compound & theory & remark & energy difference ΔE with respect to the Fd-3m phase [meV atom⁻¹] \\
\hline
1T-SnS2 & PBE+D3(BJ)+SOC & doubtful: it includes the strain energy of another functional's geometry & -5.30 \\